DFT results

Within rVV10, C2H4Sb4 (P21/c) is found to have a computed energy band gap of 0.00 eV.